DFT results

Formula, Symmetry, Case, Theory, Result
SrNiCuSi, P-6m2, "Ag substituting for Cu, 1 in 8", DFT-HSE06, DOS within ~0.4 eV of E_F 0.391 states/eV per atom
Hf2 Sn1 (0 0 1), #139, film thickness 14.4 Å, DFT-r2SCAN, surface energy 2.8 J/m²